Simulation summary

Compound & Space group & Method & Result \\
\hline
tetragonal MoCs2F6 & I4/mmm, No. 139 & r2SCAN+U & cell volume per atom 21.1 Å³ per atom \\
tetragonal ZrSiSb & P4/nmm, No. 129 & DFT-r2SCAN & density ρ 6.55 g/cm³; ΔE vs. competing phases 21 meV per atom; atomisation energy per atom 4.93 eV atom⁻¹; N(EF) 0.33 per eV per atom \\